r2SCAN run on Ti₄NbN₅ in C2/m finished: density of states within about 0.4 eV of the Fermi energy = 0.427 states/eV per atom
r2SCAN+SOC run on B11 ZrAg in P4/nmm finished: density of states within about 0.4 eV of the Fermi energy = 0.524 states/eV per atom
SCAN run on WV₃O₈ in Pmm2 finished: density of states within about 0.4 eV of the Fermi energy = 0.283 states/eV per atom, electron spin polarization in an energy window around E_F = 59.25 %, largest local magnetic moment (spin contribution) = 1.547 Bohr magnetons
LDA run on InGaAsSb in R3m finished: density of states within about 0.4 eV of the Fermi energy = 0.128 states/eV per atom